Q: What does r2SCAN+rVV10 give for TaCl5 on F- and NH-terminated β-Si3N4(0001) (6.0 and 6.0 per nm², respectively) (molecularly adsorbed at 0.67 per nm²)?
A: The minimum Ta-F distance between adsorbate Ta and surface F is 2.39 Å, the d_min(H···Cl) for N-H···Cl hydrogen bonds donated by the surface is 2.49 Å and the largest adsorption-induced change in Ta-Cl bond length is 0.069 Å.